- La2MgHfO6 (P21/c), (11-1) surface: DFT-r2SCAN surface energy 1.4 J/m2
- SnGeTe2 (Pm), (010) face: r2SCAN+rVV10 surface energy 0.4 J/m2
- La4Re6O19 (I23): r2SCAN+rVV10 density 8.97 g/cm³, energy above competing phases -8 meV/atom, cohesive energy 6.62 eV/atom, states at Fermi level 0.09 per eV per atom
- SrLa4O7 (C2/m): DFT-HSE06 volume 17 Å³/atom